DFT results

We ran PBEsol on r²SCAN geometries on Ta diffusion by exchange with a vacancy in hexagonal molybdenum monophosphide in No. 187 (occupying the Mo lattice site, associated with a missing Mo atom) (remark: the same calculation in r2SCAN missed its lab check; a structure wasn't relaxed in its final electronic state) and found that its E_a for diffusion at constant c_v is 4.19 eV.